First-principles data

compound  space group  functional  result
Fe₂PtV  P4/mmm, tetragonal  r²SCAN  unscreened plasma frequency 4.39 eV; Fermi-surface rms average of vF 3.94 ×10⁵ m/s; ρ0 × λ 11.3 ×10⁻¹⁶ Ω m²; minimum unscreened plasma frequency 4.08 eV; plasma frequency along the direction where it is highest 4.54 eV; resistivity × MFP along the best axis 10.2 ×10⁻¹⁶ Ω m²
Sr2La2MgTi3O12  P21/c  r²SCAN  heat of formation -3.49 eV per atom